DFT results

Task: estimate the r2SCAN + SOC result for conduction electrons in KAuCl₄ [P2₁/c, #14].
Answer: Seebeck coefficient α for a doping density of 1e+21/cm³ at 300 K -55 μV K⁻¹